{"formula": "orthorhombic Ca2Pd3Pt3Al4", "sg": "Cmmm, #65", "xc": "DFT-HSE06", "remark": "doubtful: the cell and its end members may not have kept one structure", "ΔE_mix vs. P6/mmm CaPt3Al2 and P6/mmm CaPd3Al2 [meV atom⁻¹]": -11.82}